First-principles data

According to SevenNet-l3i5 (machine-learned potential), Ru3Si4 (C2/m) (remark: without LO-TO splitting) has a highest phonon wavenumber at q = 0 (without LO–TO splitting) of 462 1/cm.
At the RPA@r²SCAN level, PtSe2 (P6_3/mmc) shows a formation energy of 0.06 eV per atom.